Calculated properties

compound  system  functional  remark  product complex (PC) electronic energy relative to infinitely separated reactants [kJ/mol]
the aqueous cleavage of the Si-O bond of Si(OSiH3)2F-OSiH3 (a cluster model of SiO2) by H3PO4 with H3O⁺  3 further explicit waters, etchant at 1 mol/L, its parts already together, associative path  ωB97M-V/SMD//B3LYP-D4  this method missed its lab check  -34.4
Si-Si bond cleavage in SiH₂(SiH₃)-SiH₃ (a cluster model of silicon) by HF₂⁻ in aqueous solution  no further explicit waters, etchant at 1 mol/L, associative path  ωB97M-V/SMD//B3LYP-D4  this method missed its lab check; with so few waters the separated reactants lie too high, so the etchant seems too reactive  -121.0
Ge-Si bond breaking by NH₂O⁻(aq) in SiGe modeled as a GeH₂(OH)-SiH₃ cluster  3 further explicit waters, etchant at 1 mol/L, associative path  ωB97M-V/SMD//B3LYP-D4  this method missed its lab check  -61.1
the aqueous cleavage of the Si-O bond of Si(OSiH3)(OH)2-OH (a cluster model of SiO2) by HF with H3PO4  3 further explicit waters, etchant at 1 mol/L, its parts already together, associative path  ωB97M-V/SMD//B3LYP-D4  this method missed its lab check  -65.2
aqueous cleavage of the Si-O bond of Si(OH)2-O in the ring Si(OH)2O(SiH2O)4 (a cluster model of SiO2) by HF with HCl  3 further explicit waters, etchant at 1 mol/L, its parts already together, associative path  ωB97M-V/SMD//B3LYP-D4  this method missed its lab check  -71.3